Simulation summary

Au3Cu5 [Cmmm], at 12 GPa
functional: rev-vdW-DF2
D(E) averaged from about 0.2 eV below to about 0.2 eV above E_F: 0.276 states/eV per atom

Cd2 Mg1 S4 Zn1 [R3m]
functional: r²SCAN+D4
remark: without LO-TO splitting
highest optical phonon frequency at Γ: 382 cm^-1

Al3 Ga1 In2 P4 Sb2 [Cm]
functional: GGA-PBEsol
VRH shear modulus G: 33.08 GPa
Young's modulus (Voigt–Reuss–Hill average): 84.74 GPa
max. Γ phonon freq. (computed cell): 414.1 cm^-1
InGa2P2Sb–InAl2P2Sb mixing energy (Cm endmembers as reference): 1.831 meV/atom
Poisson's ratio (Voigt–Reuss–Hill average): 0.281
estimated Vickers hardness (empirical correlation): 4.994 GPa

ordered In0.625Ga0.375P [R3m]
functional: HSE06
calculated E_g (direct): 1.447 eV

Pt10CuNi [Imm2]
functional: LDA
remark: doubtful: it includes the strain energy of another functional's geometry
formation enthalpy: 0.04 eV per atom

SnPtS2Se2 [C2/m], +1.6% uniaxial strain along [001]
functional: r²SCAN+D3(BJ)
cell length a: 13.24 Å
cell length b: 3.660 Å
unit-cell edge length c: 6.447 Å
crystal density: 6.356 g cm⁻³
mean distance to the closest neighbouring atom: 2.483 Å
smallest first-neighbour distance of sulfur: 2.415 Å

Cd2SiO4 (cadmium orthosilicate) [C2/m]
functional: HSE06
calculated band-gap energy: 2.49 eV

Hf1 S1 Se5 V2 [P3m1]
functional: rVV10
net magnetic moment μ: 0.23 μ_B/atom